Calculated properties

Compound; System; Functional; Remark; Energy of the separated products relative to the separated reactants [eV]
arsenic dangling bond backed by one indium and two gallium atoms in the vicinity of the Al2O3/In0.5Ga0.5As(110) interface; 1.0 Å into the In0.5Ga0.5As from interface 1, the upper (110) face of In0.5Ga0.5As against Al2O3, total charge 0, reaction: As• + H2 → As-H + H; DFT (r2SCAN); "one path at one site in one model; the released atom ends up bonded, not free; not checked against measurements"; 2.58
an N dangling bond (backed by two Si) near the interface of Si3N4 on Si(001); 0.4 Å into the Si from interface 1, total charge 0, reaction: N• + H2 → N-H + H; DFT (r2SCAN); "one path at one site in one model; the released atom ends up bonded, not free; not checked against measurements"; 0.79
In DB (neighbors: 2 P, 1 O) near the Al2O3/InP(001) interface (In-terminated InP); 0.4 Å into the InP from interface 2, the lower cation-terminated (001) face of InP against Al2O3, total charge 0, reaction: In• + H2 → In-H + H; hybrid DFT (HSE06); "one path at one site in one model; the released atom ends up bonded, not free; an end point may not be fully relaxed; may include a change elsewhere in the stack; not checked against measurements"; 1.87
a C dangling bond (backed by three Si) near the interface of Al2O3 on 4H-SiC(0001); 0.9 Å into the 4H-SiC from interface 2, the C face, (000-1), of 4H-SiC against Al2O3, total charge 0, reaction: C• + H2 → C-H + H; RPBE; "one path at one site in one model; the released atom ends up bonded, not free; the same calculation in HSE06 missed its lab check"; 0.55
dangling bond on a Ga atom back-bonded to two As and one O, near the interface between Al2O3 and GaAs(001) terminated by Ga; 0.8 Å into the GaAs from interface 1, the upper cation-terminated (001) face of GaAs against Al2O3, total charge 0, reaction: Ga-H + HF → Ga-F + H2; hybrid DFT (HSE06); "one path at one site in one model; not checked against measurements"; -1.21
N3≡Ga• dangling bond near the SiO2/Al0.25Ga0.75N polar-face interfaces; 0.6 Å into the Al0.25Ga0.75N from interface 1, the metal face, (0001), of Al0.25Ga0.75N against SiO2, total charge 0, reaction: Ga• + HF → Ga-F + H; LC-ωPBE; "one path at one site in one model; the released atom ends up bonded, not free; an end point may not be fully relaxed; not checked against measurements"; -0.41
Si2N2O on (001)-oriented Si; Si dangling bond (backed by three Si, a centre of the Pb family) near the interface, 0.8 Å into the Si from interface 1, total charge 0, reaction: Si• + H2 → Si-H + H; r2SCAN+rVV10; "one path at one site in one model; the released atom ends up bonded, not free; an end point may not be fully relaxed; the same calculation in HSE06 missed its lab check"; 1.39